DFT results

Task: estimate the transition-state theory on r²SCAN+rVV10 result for one Bi adatom at the A step of Ag(111), the step with a square microfacet (remark: this method missed its lab check on barriers; only a scale, as the barrier is under 3 kT).
Answer: intralayer hop rate per path on the terrace, 25 °C 8.7e+10 s⁻¹, intralayer hop rate per path on the terrace, 100 °C 1.5e+11 s⁻¹, intralayer hop rate per path on the terrace, 250 °C 2.8e+11 s⁻¹ and intralayer hop rate per path on the terrace, 400 °C 4e+11 s⁻¹

Q: What does r²SCAN ΔSCF on r²SCAN+rVV10 geometries give for a Cl atom (bonded to 3 Rh of the surface; one of 2 alike) of reacted GaCl3 (split into ClGa (on Rh) and 2 × Cl (on Rh)) on pristine rhodium (111) substrate (surface coverage 1.01 nm⁻²) (remark: its lab check passed, but had no case like this; other products may be lower)?
A: The Cl 2p3/2 BE (vs. EF, one-point calibration to experiment) is 198.61 eV.

Task: estimate the HISS result for Cr on Ti's site in anatase TiO2 [I41/amd] (net spin 2 μB at charge +2 and 1 μB at charge +1) (remark: the same atoms are lower as another defect; the spin is unsure; the host also self-traps holes; such barriers missed their lab check, and real ones can be far lower).
Answer: classical barrier to hole trapping by the defect in charge state +1, from configuration-coordinate curves 0.01 eV and non-radiative hole-capture barrier by Marcus theory, starting from charge state +1 0.01 eV

Task: estimate the GGA-PBEsol result for the band of the Si-H stretch of SiH bonded to three Si (6 modes per cell) at the reacting site before the step Si-H* + Ru(EtCp)(dmpd) → Si-Ru(EtCp)* + Hdmpd (dmpd = 2,4-dimethylpentadienyl) on Si(100)-(2×1), with one H on each dimer atom (1.2 nm² cell).
Answer: harmonic vibrational frequency (intensity-weighted average) 2097 cm^-1

Task: estimate the LAK on r²SCAN geometries result for a Ga atom (bonded to 5 O; 3.88 Å from the defect) at an O vacancy holding one H (charge +1; as H on metal; the missing O was bonded to 1 In, 1 Ga and 2 Zn; nearest metals Zn at 1.9 Å, Zn at 1.9 Å, In at 2.2 Å, Ga at 2.5 Å and Ga at 3.6 Å) in a-InGaZnO (In:Ga:Zn = 1:4:1) (remark: such values missed their lab check; a learned potential made the glass; the sign means little, as η is near 1).
Answer: quadrupole interaction constant C_Q of the ⁷¹Ga nucleus 13.6 MHz

Q: What does r²SCAN give for an extra S atom in amorphous Ti35Si22N43 (in one cell, at the highest saddle of the easiest endless path, with nearby atoms Ti 2.29, Ti 2.30, Si 2.39, Ti 2.46, Si 2.59 Å away, without zero-point energy) (remark: not checked against measurements; for H in metallic glasses such barriers are mostly above the measured ones; a learned potential made the glass)?
A: The per-atom activation energy of the permeation coefficient with spin-triplet S2 gas as the reference is 0.80 eV.

Task: estimate the r²SCAN+rVV10 result for Hf0.5Zr0.5O2:Zn (Pca2₁, 3.12% cation-site substitution, 1.56% of O sites vacant for charge balance) (Zr16Hf15ZnO63 SQS supercell, one configuration, matched to the polar phase's (001) plane at -2% biaxial strain, own lowest-energy orientation).
Answer: effective CN of O 3.4 and mean bond length at O sites 2.130 angstrom

Task: estimate the HSE06 result for interstitial O near the interface of amorphous ZrO2 on amorphous Al2O3 (5.1 Å into the amorphous Al2O3 from interface 2, bonded to 2 O at charge +2, bonded to 3 Al at charge -2) (remark: one site in one model; a metastable level; the defect moves or rebonds away from this site; its depth differs with its charge; this method missed its lab check).
Answer: defect level (+1/0) above EV of a-ZrO2 1.01 eV, energy from the +1/0 transition level up to the amorphous ZrO2 CBM 4.06 eV, defect level (+1/0) above EV of a-Al2O3 0.70 eV and energy from the +1/0 transition level up to the amorphous Al2O3 CBM 4.73 eV

Task: estimate the rev-vdW-DF2 result for the reaction Al(CH3)3* + NiCl2* → Al(CH3)3Cl* + NiCl* on Ni(111) (remark: this method missed its lab check; only an estimate, as no saddle converged).
Answer: activation barrier with respect to the separately adsorbed reactants 0.50 eV

Q: What does r²SCAN give for boron at the gallium position paired with manganese at the gallium position in wurtzite gallium(III) nitride (charge 0, C1 symmetry, local vibrational mode: the 4th highest of 9, mostly of atoms other than the defect's B, in a phonon gap)?
A: The modal KE fraction (N neighbour, 1.67 Å from defect B) is 0.04, the fraction of the mode's kinetic energy localized on the defect's B atom is 0.03 and the fractional contribution to the mode kinetic energy from a Mn atom in the neighbourhood of the defect is 0.02.

Task: estimate the harmonic transition-state theory on r²SCAN+rVV10//rev-vdW-DF2 result for the elementary step SiF2CH3* → SiFCH3* + F* on the Si-terminated ZrSi2(021) surface, axes c < a < b (remark: the same calculation in rev-vdW-DF2 missed its lab check on barriers).
Answer: decadic logarithm of the forward rate coefficient in s⁻¹ at 200 °C -0.1, decadic logarithm of the forward rate coefficient in s⁻¹ at 300 °C 2.0, decadic logarithm of the forward rate coefficient in s⁻¹ at 400 °C 3.6 and log10 of the reverse rate constant in s⁻¹ at 300 °C, per site at unit coverages 2.4

Task: estimate the HSE06 result for hydrogen at an interstitial site near the junction of orthorhombic-phase HfO2(100) and amorphous SiO2 (3.5 Å inside o-HfO2 from interface #1, 1 O neighbours at charge +1, 3 Hf neighbours at charge -1) (remark: one site in one model; a metastable level; the H stays a proton, with its electrons on the stack's own atoms; this method missed its lab check; includes rebonding).
Answer: vertical charge transition level (0 → +1, at the charge-0 geometry) above the valence band edge of orthorhombic HfO2 3.66 eV, energy gained by relaxing the defect in charge state +1 from the geometry of charge state 0 1.83 eV and 1D configuration coordinate offset ΔQ, charge states +1/0 4.8 amu^½ Å

Q: What does RPBE on r²SCAN geometries give for dissolved Mn in hafnium diboride [P6/mmm, no. 191] (element-rich limits at μi = μi(pure element) or where a vacancy formation energy reaches zero, other compounds neglected) (remark: not checked against measurements; may not be converged with the cell's size; this route is in doubt)?
A: The activation energy for interstitial diffusion at equilibrium under Hf-rich conditions, referenced to the most stable site is 7.00 eV and the activation energy for interstitial diffusion at equilibrium under B-rich conditions, referenced to the most stable site is 9.93 eV.

Task: estimate the LC-ωPBE-D3(BJ)/SMD//B3LYP-D4 with no outer waters result for the aqueous conversion of [NbO(C2H4NO2)(C2H5NO2)(OH)2] (distorted octahedral, singlet, ligand bound by 1 amine N and 2 carboxyl O, protonated at amine N) to [NbO(C2H4NO2)2(OH)(H2O)] (pentagonal bipyramidal, singlet, ligand bound by 2 amine N and 2 carboxyl O) (balanced by liquid water; ligand, in any protonation state: glycinate) (remark: not checked against measurements).
Answer: standard Gibbs free energy change at 25 °C 4.7 kJ mol⁻¹

Q: What does HSE06 give for Be on Al's site in Al2SbAs [P-4m2] (an ordered alloy) (remark: spin-orbit coupling matters here, and is left out; may be too deep; not checked against measurements)?
A: The (0/−) level relative to the valence band maximum is 0.21 eV and the (0/−) level's depth below the conduction band minimum is 1.13 eV.

Task: estimate the PBEsol ΔSCF on r²SCAN+rVV10 geometries result for an O atom (in C4H10AlO; bonded to C and Al; accepting an H bond from O) of the adsorbed product of the step O-H* + AlMe2(OiPr) → O-AlMe(OiPr)* + CH4 on hydroxylated w-ZnO(10-10), 3.0 OH_t + 3.0 OH_b + 3.0 H2O per nm² (surface coverage 0.75 nm⁻²) (remark: its lab check passed, but had no case like this; the product may have lower forms).
Answer: O 1s BE (vs. E_vac of the adsorbate-free surface, one-point calibration to experiment) 535.87 eV and O 1s relative binding energy (substrate line set to zero) 0.82 eV